Computed values

PBE0-D3(BJ)//ωB97X-D3(BJ) gives the gas-phase dissociative electron attachment e⁻ + Sb(OEt)3 → Sb(OEt)2⁻ + OEt (remark: not checked against measurements; a structure keeps a stray imaginary mode) a 0 K thermochemical limit for the reaction of 1.86 eV.
HSE06 predicts that interstitial Ti (Tiᵢ) in 4H-silicon carbide (M_tot = 3 μ_B at q = +1, M_tot = 2 μ_B at q = 0) (remark: the spin is unsure; such energies were too low in their lab check) has a vertical optical emission energy, conduction band to defect, charge +1 before capture of 0.09 eV, a vertical defect-to-conduction-band transition energy, initial charge 0 of 0.62 eV, an Eem for hole capture at q = 0 (vertical, if radiative) of 2.52 eV and an E_opt (vertical), hole photoionization to the valence band from charge +1 of 3.05 eV.
r2SCAN+rVV10 gives the etch step (*O)3Si(OH) + HF(g) + HF(g) → (*O)2SiF(OH) + *OH + HF(g) (HF breaking the Si-O back bond, with a second HF as the proton's relay) on amorphous SiO₂ with a surface concentration of 1.4 free –OH sites/nm² (Si site with initial Si-O bond lengths of 1.62, 1.63, 1.65 and 1.66 Å, cleavage of the 1.66 Å bond, 1.45 nm² surface cell) (remark: one patch of a glass that a learned potential made; one site of one small amorphous model; the surface is metastable, as it has a lower form; charges from the smooth valence density) an AIM atomic charge of the reacting Si at the TS geometry of 3.24 e and an AIM atomic charge of the reacting O at the TS geometry of -1.56 e.
RPBE ΔSCF on r2SCAN+rVV10 geometries predicts that a Si atom (bonded to 3 H and N, and to 2 Ni of the surface) of intact adsorbed trisilylamine on clean NiSi(010) surface (indexed in Pnma with b as the shortest axis) (at a coverage of 0.89/nm²) (remark: not checked against measurements; the thin slab distorts; the surface is metastable, as it has a lower form; partly dissociated, with a bond stretched by over 18%; at best metastable, as a reacted form is lower) has a Si 2p3/2 XPS chemical shift vs. Si bonded to 3 H and N in the free SiH₃(NSi₂H₆) molecule, corrected by adding the work function of the surface without the adsorbate of -1.47 eV.
PBE0-D3(BJ) on r2SCAN+rVV10 geometries predicts that the reaction Si-O + HF → Si-F + H-O of one molecule with one Si-O bond in amorphous MgSiO3 (at one 1.61 Å bond picked as typical, with the attacked Si bonded to 4 O, and the leaving O to 2 Si and 1 Mg at angles of 126° and 130° to the bond) (remark: the same calculation in r2SCAN+rVV10 missed its lab check on reaction energies; a learned potential made the glass; other bonds change too; the search is unsure in glasses with a metal; the attacked bond doesn't fully break) has a ΔrE relative to the infinitely separated molecule and glass, negative if exoergic of 0.17 eV.
HSE06 predicts that interstitial hydrogen in low-density amorphous InGaZnO₄ (5.24 g/cm³) (mean of the samples) (remark: a learned potential made the glass; not checked against measurements; the RPA puts such levels lower in energy; some of its traps are shallow in r2SCAN, and may ionise in a larger cell) has a +1/-1 transition level depth below the conduction band edge, from the global-minimum site of each charge state of -0.29 eV.
PBEsol predicts that Y-doped wurtzite GaN with Y on 50% of cation sites (0 GPa, Ga₂₄Y₂₄N₄₈ quasirandom supercell, single configuration) (remark: the same calculation in HSE06 missed its lab check) has a theoretical energy gap (counting any defect levels) of 1.80 eV.
DD-PBE0 on HSE06 geometries gives Cu replacing Ga (CuGa) in beta-gallium oxide in #12 (charge -1, spin 1/2, on the Ga site with 6 O at a mean 2.00 Å, about C1 symmetry, nucleus: O with 2 Ga at 1.80 to 1.89 Å and 1 Cu at 2.05 Å, 2.05 Å from the atom with the most spin) an isotropic ¹⁷O HFCC of -17.7 MHz, an axial component of the ¹⁷O hyperfine tensor, (A∥ − A_iso)/2 of -5.93 MHz and a net unpaired spin inside the atomic Voronoi polyhedron of 0.028 electrons.
r2SCAN ΔSCF on r2SCAN+rVV10 geometries gives a C atom (in C2H5S; bonded to 2 H, C and S) of reacted EtSH (split into C2H5S (on Co) and H (on Co)) on bare Co(0001) (coverage 1.19 per nm²) (remark: not checked against measurements; other products may be lower) a core-level C 1s binding-energy shift (relative to C bonded to 2 H, C and S in gaseous EtSH, after adding the adsorbate-free surface's work function) of -1.63 eV, an initial-state part of the C 1s shift (relative to C bonded to 2 H, C and S in gaseous EtSH, after adding the adsorbate-free surface's work function) of 1.27 eV and a final-state (screening) part of the C 1s shift (relative to C bonded to 2 H, C and S in gaseous EtSH, after adding the adsorbate-free surface's work function) of -2.90 eV.
ωB97M-V without VV10//ωB97X-D3(BJ) predicts that gaseous W(OMe) (name: methoxotungsten) (remark: a ground state's spin is unsure) has a net dipole moment of 1.38 D.
HSE06-D3(BJ)//r2SCAN+rVV10 predicts that the reaction BuSH → SBu* + H* (by S-H scission, opening one of the surface's Si-N bonds; BuSH = butanethiol) on a-Si₃N₄ slab terminated by NH₂ (4.3 nm⁻²) and NH (4.3 nm⁻²) (lateral cell area: 1.16 nm²) (remark: not checked against measurements; its edge-sharing tetrahedra may be unusually reactive; one patch of a glass that a learned potential made; the slab has a lower form) has a reaction energy from the separated reactants to the adsorbed products of -0.81 eV.
LC-ωPBE-D3(BJ)/SMD//B3LYP-D4 predicts that water attack on SiH(OSiH₃)₂–OSiH₃ (molecular model of hydridosilsesquioxane) in the aqueous phase with cleavage of the Si–O bond (associative route in pure H₂O, 3 explicit waters in addition to the reactants) (remark: this method missed its lab check; the change with temperature is unreliable) has a log₁₀(k_TST/s⁻¹) per bond (pure H₂O, 80 °C) of -1.4 and a log₁₀(k_TST/s⁻¹) per bond (pure H₂O, 160 °C) of -0.5.
LAK + Boltzmann transport with a constant relaxation time predicts that tetragonal LiRuSn₄ in #140 (r2SCAN-relaxed structure) (remark: the same calculation in r2SCAN missed its lab check on Hall coefficients for a constant mean free path; so anisotropic that a polycrystal's value can lie far from the mean) has an ordinary Hall effect (OHE) coefficient in a weak a-axis magnetic field at 295 K (negative for electrons) of 5.51 ×10⁻¹⁰ m³/C, a 295 K low-field ordinary Hall coefficient (B along c, electrons negative, holes positive) of 12.7 ×10⁻¹⁰ m³/C and an ordinary RH at 295 K (low-field limit, directional average, negative if electron-like) of 7.92 ×10⁻¹⁰ m³/C.
HSE06 on r2SCAN+rVV10 geometries predicts that an antiparallel bilayer of WS2 on MoS2 in AbA CbC stacking (sites lettered from the bottom, anions in capitals, strained to a common lattice, in an applied vertical field D/ε0, positive upward, atoms held fixed) (remark: not checked against measurements) has a theoretical electronic band gap with a field of -2 V/nm applied of 1.794 eV, a theoretical electronic band gap with a field of 0 V/nm applied of 1.650 eV and a theoretical electronic band gap with a field of 2 V/nm applied of 1.469 eV.
r2SCAN + T-matrix and Boltzmann transport gives interstitial O (Oᵢ) in zinc-blende GeSi in #216 (ordered cell, neutral defect) (remark: this method missed its lab check; the real, disordered material conducts heat much less well; rough, as an atom is too loosely held to be harmonic) a lattice thermal conductivity (LTC) with 1 × 10^17 defects/cm^3 at room temperature of 127 W/(m·K), a kL (300 K, defect conc. 1e18 cm⁻³) of 124 W/(m·K), a κ_lat(300 K) at a defect concentration of 1×10¹⁹ cm⁻³ of 109 W/(m·K), a lattice thermal conductivity at room temperature for a defect concentration of 1 × 10²⁰ cm⁻³ of 63.8 W/(m·K) and a κph (T = 300 K, n_def = 1 × 10²¹ cm⁻³) of 24.0 W/(m·K).
HSE06 predicts that an adatom of W on free-standing monolayer 2H-MoTe2 (remark: the same atoms are lower as another defect; may be a broken-symmetry spin state; such sites, shapes and spins missed their lab check) has a total spin magnetisation (q = -1) of 5 μB.
HISS gives Pt on Si's site next to interstitial Na in diamond cubic Si in Fd-3m (net spin 1 μB at charge 0 and 0 μB at charge -1) (remark: the spin is unsure; from an extrapolated curve; such barriers missed their lab check, and real ones can be far lower) a classical hole-capture energy barrier from the crossing of the configuration-coordinate curves, initial charge -1 of 1.29 eV.
optB88-vdW//rev-vdW-DF2 predicts that the reaction RuO2* → RuO* + O* on Al-terminated RuAl(100) precovered with 20.5 O per nm² (simulation cell of 1.07 nm² in the surface plane) (remark: the same calculation in rev-vdW-DF2 missed its lab check on clean surfaces' barriers; the surface itself rearranges; the layer rearranges into a higher form than its reference, and a lower one may exist; an adsorbed state may be short-lived; the layer has a lower arrangement that the search missed; may include a further rebuilding of the surface; no saddle, and the path may rise further) has an Ea along the proposed path (from the adsorbed reactant) of 2.18 eV and an energy of the highest point on the proposed reaction path with respect to the isolated adsorbed products of 6.42 eV.
r2SCAN + Landauer transport gives B at the Σ9 symmetric tilt GB in fcc Ir with boundary plane (221) and tilt axis [11̄0] (interstitial solute, 2.25×10¹⁴ atoms/cm²) (remark: this method missed its lab check on pure metals' clean boundaries; may not be converged) a RA_doped − RA_clean of 0.036 fΩ m², a RA product of 0.670 fΩ m², a mean reflection coefficient for electrons of 56.8 % and a conductance per area from the Landauer formula of 0.8474 ×10¹⁵ S/m².
r2SCAN+rVV10 predicts that an O atom (bonded to H and C, and to Al of the surface) of intact adsorbed EtOH on bare (0001) surface of α-Al₂O₃ (at a coverage of 0.73/nm²) has an O–H bond length of 0.97 angstrom, an O–C bond length of 1.47 angstrom, an O–Al bond length to the surface of 1.90 angstrom and a height z (z = 0 at the top heavy atom of the adsorbate-free surface) of 2.1 angstrom.
harmonic transition-state theory on rev-vdW-DF2 predicts that the reaction SiCH3* → CH3* + Si* on Si-terminated tetragonal MoSi2(112) (remark: this method missed its lab check on barriers; the surface itself rearranges) has a base-10 logarithm of the forward reaction rate constant in s⁻¹ at 200 °C of 2.2, a base-10 logarithm of the forward reaction rate constant in s⁻¹ at 300 °C of 4.1 and a base-10 logarithm of the forward reaction rate constant in s⁻¹ at 400 °C of 5.4.
ωB97X-D3(BJ) predicts that gaseous WF5(NHtBu)⁺ (doublet, cation of: (tert-butylamido)pentafluorotungsten) (remark: the ion is at best metastable) has a Hirshfeld charge of the tungsten atom of 1.06 e, a minimum Hirshfeld charge on a single F atom of -0.11 e, a highest net charge on an individual fluorine atom from Hirshfeld population analysis of -0.09 e, a Hirshfeld charge on the tert-butylamido ligand of 0.49 e, a Hirshfeld ρs(W) of 0.03 and a lowest Hirshfeld spin population on a single F atom of -0.01.
r2SCAN with HSE06 band edges gives Mg replacing Hf (MgHf) in tetragonal HfSiO₄ (hafnium silicate) in #141 (chemical potentials referenced to the elemental phases) (remark: not checked against measurements) a formation energy (EF = Eg/2) of 4.22 eV and a most stable charge state with the Fermi level at midgap of -2 e.
r2SCAN predicts that TiN in Fm-3m (in compression along [110], other stresses relaxed) has a transverse strain along [001] at 12% compressive strain of 1.0 %, a transverse strain along [001] at 14% compressive strain of 0.9 %, a transverse strain along [001] at 16% compressive strain of 0.8 % and a transverse strain along [001] at 18% compressive strain of 0.4 %.